Calculated properties

Calculations on orthorhombic AlBP₂ (Imm2, no. 44) with PBE+D3(BJ) yield a formation energy of 0.0 eV/atom.
With DFT (PBE), we obtain for a neutral Sb vacancy in LaSb2As3 (P-6m2) (24-atom cell) a mean outward shift of the defect site's first shell of neighbours of 0.099 Å and a largest shift of a host atom of 0.224 Å.
Calculations on the (110) surface of tetragonal Al₂PtCo (P4/mmm, no. 123) (4.2 Å thin film) with DFT (PBE) yield a surface energy of 1.6 J/m2.
With DFT-LDA, we obtain for Bi substituting for Nb in Li2NbOsO6 (R-3) (1 in 4) (remark: doubtful) a net spin moment of the cell of 0.396 μB and a largest spin moment on one atom of 0.759 μB.
With HSE06 hybrid DFT, we obtain for the (010) surface of orthorhombic ordered Ta₀.₅Nb₀.₅As (Imm2, no. 44) (5.2 Å thin film) a work function of 4.7 eV.
Calculations on the (11-20) surface of Ga2Al3As5 (Cm) (6.0 Å film) with DFT-LDA yield an ionization energy of 5.3 eV.
Calculations on substitutional Ag in face-centered cubic Pd (1 out of 27) with SCAN (remark: doubtful) yield a density of states within about 0.4 eV of the Fermi level of 1.448 states/eV per atom.
Calculations on a neutral Lu vacancy in LuPd3 (Pm-3m) (32-atom cell, Lu-rich) with DFT (PBEsol) (remark: doubtful) yield a formation energy of 5.8 eV.
Calculations on a neutral Ta vacancy (site 1 of 3) in rhombohedral Mo₃WTa₃ (R3m, no. 160) (supercell size: 28 atoms) with DFT (PBEsol) yield a mean outward shift of the defect site's first shell of neighbours of -0.029 Å and a largest shift of a host atom of 0.119 Å.
Calculations on the (11-20) surface of KYS2 (R-3m) (8.1 Å film) with DFT (PBE) yield an ionization energy of 4.7 eV.
With DFT (PBE), we obtain for cubic ordered Mg₀.₇₅Zn₀.₂₅O (Pm-3m, no. 221) a density of 4.306 g/cm³, a mean distance to the nearest neighbour of 2.136 Å, a lattice constant a of 4.273 Å, a mean distance from Mg to its 6 nearest neighbours of 2.136 Å and a mean distance from Zn to its 6 nearest neighbours of 2.136 Å.
Calculations on the (311) surface of diamond-cubic Ge (Fd-3m) (3.5 Å film, hydrogen-capped) with DFT (PBEsol) yield a surface energy relative to the bulk and H2 molecules of 0.485 J/m².
With HSE06@PBE, we obtain for an isolated sheet of GaIn₂Se₃ a calculated band gap of 2.4 eV.
Calculations on a Sn dopant on a Bi site in tetragonal BiPbAu₄ (I-4m2, no. 119) (-0.8% biaxial strain in the (001) plane, 1/4 doping) with PET-OMat-S (machine-learned potential) yield a substitution energy of 0.1 eV.
With optB88-vdW, we obtain for neutral antisite Si on the Ge sublattice (site 2 of 4) in trigonal Sn₃Ge₄Si₅ (P3m1, no. 156) (36 atoms per supercell, pure elements as reference) (remark: doubtful: it includes the strain energy of another functional's geometry) a formation energy of 0.0 eV.
With DFT (PBEsol), we obtain for the (11-20) surface of TiS (P-6m2) (8.1 Å film) a mean distance to the nearest neighbour of 2.407 Å, a distance between the film's outermost nuclei of 6.765 Å and a shortest distance between two atoms of 2.382 Å.
Calculations on a (100)-cut slab of ordered NiGe₀.₅Si₀.₅ (ca. 9 Å thick) with DFT (PBEsol) yield a lattice constant a of 4.527 Å, a lattice constant b of 4.601 Å, a mean distance to the nearest neighbour of 2.330 Å and a height between the outermost atoms of 8.052 Å.
With PBE+D3, we obtain for an isolated sheet of alpha-AuSe (1 layer thick) a density of states within about 0.2 eV of the Fermi level of 0.172 states/eV per atom.
Calculations on a Sn dopant on a Pb site (next to 10 Pb and 2 Sb) in triclinic Pb₄Sb (P-1, no. 2) (1 out of 28) with DFT (PBEsol) (remark: doubtful: the cells may differ in a second way, such as a distortion that only some of them made, so their differences needn't come from the stated change) yield a density of states within about 0.4 eV of the Fermi level of 0.549 states/eV per atom.
With MACE-MPA-0 (machine-learned potential), we obtain for the (0001) surface of 1T-MnLi₂O₂ (15.7 Å thin film) a surface energy of 0.5 J/m2.
Calculations on Sc6Ga2BAl3N12 (P31m) with DFT (PBEsol) yield a volume of 12 Å³/atom.
Calculations on neutral antisite Se on the Zr sublattice in trigonal ZrSeTe (P3m1, no. 156) (supercell size: 27 atoms) with optB88-vdW yield a density of states within about 0.4 eV of the Fermi level of 0.228 states/eV per atom.
Calculations on the (001) surface of rock-salt VC (Fm-3m) (14.4 Å film) with DFT-LDA yield a work function of 4.8 eV. When VC (Fm-3m) is measured, the work function is 3.85 eV (298 K).
With HSE06@PBE, we obtain for the (11-20) surface of trigonal ordered ZnS₀.₅Te₀.₅ (P3m1, no. 156) (6.1 Å thin film) a calculated smallest direct gap of 3.071 eV.